In₂PdSr (Cmcm, #63) by DFT-r2SCAN -> magnetic moment per atom 0.0 μ_B/atom
AuNiY₂ (Fm3̄m, #225) by DFT-r2SCAN -> magnetic moment per atom 0.0 μ_B/atom